DFT results

compound  symmetry  case  functional  minimum optical phonon frequency ω$_{min}$ at the Γ point (imaginary modes negative) [cm-1]
Ag$_5$Al  P4/mmm  at 6 gigapascals  HISS  66.56
CdGeP$_2$ chalcopyrite  -  -  PET-OMat-S (machine-learned potential)  62.06